DFT results

Formula, Symmetry, System, Theory, Result
Hf2ZrGeSi2N8, C2, +2% uniaxial strain along [010], GLLB-SC, calculated band gap 3.53 eV
Pt2Se3Te, P-3m1, +1% biaxial strain in the (0001) plane, r2SCAN+D3(BJ), εzz (z normal to the (0001) plane) -1.905 %
Hf2 N5 Nb2 Zr1, "Imm2, orthorhombic", -, PET-OMat-S (machine-learned potential), E_form -1.47 eV/atom
S4 Sn1 W1, "P-6m2, hexagonal", -, rev-vdW-DF2, lattice parameter a 3.386 Å; lattice parameter c 12.19 Å; mass density 5.910 g/cm^3; mean nearest-neighbor separation 2.515 Å
Cd3 Hg3 S1 Se5, "P3m1, trigonal", -, Stillinger-Weber (force field), modulus of rigidity (Hill average) 25.63 GPa; Hill-averaged Young's modulus 66.41 GPa; single-crystal elastic constant C11 90.17 GPa; single-crystal elastic constant C12 37.40 GPa; single-crystal elastic constant C13 34.26 GPa; single-crystal elastic constant C33 94.83 GPa
Hf1 N2 Zr1, "P-6m2, hexagonal", -, GGA-PBEsol, mean atomic volume 11.6 Å3/atom
hexagonal close-packed Pt, -, -, DFT-LDA, lowest optical-branch frequency at the BZ center (negative for an imaginary mode) 20.40 cm⁻¹
Cs1 Na2, "P63/mmc, hexagonal", -, PW91, mean atomic volume 54.0 Å3/atom
Ge3 Sn1, "P21/m, monoclinic", "under biaxial strain of +1.6% in the (001) plane, other dimensions fixed", GGA-PBEsol, electronic density of states near the Fermi level (within about 0.2 eV) 0.142 states/eV per atom; strain-induced change in total energy 5.166 meV per atom; avg. in-plane stress (+ = tension) 2.062 GPa
Mn1 S3 Sr1, "P63mc, hexagonal", -, r2SCAN meta-GGA, net magnetic moment μ 0.60 μ_B/atom
Al1 In1 Sb2, "P-4m2, tetragonal", "+2.4% strain along the [001] axis, no transverse cell relaxation", PBE+D4, "harmonic average of the effective mass of holes over crystal directions 0.062 m0; strain-induced change in total energy 3.844 meV per atom; uniaxial stress (+ tensile, − compressive) 1.610 GPa"
InGa3Al2N6, P3m1, -, GGA-PBEsol, electron effective mass 0.18 m0